{"formula": "Ba3ZrTi2O9", "sg": "Amm2", "case": "+1% (001) biaxial strain", "xc": "LAK", "effective mass of electrons [m₀]": 0.80}